MoWO6 [P3], 2 + 2 superlattice by HSE06 -> cell volume per atom 12 A^3/atom
BaCa2Zn2In2 [R-3m] by HSEsol -> electronic DOS in a window of about ±0.4 eV centered on the Fermi energy 0.343 states/eV per atom